hcp Ag [P63/mmc] by PET-OMAD-S (machine-learned potential) -> frequency of the lowest Γ-point optical mode (negative values denote imaginary frequencies) 76.78 cm^-1
GaAlN2 [P3m1] by RPA@r²SCAN -> ΔE relative to R3m -12.40 meV atom⁻¹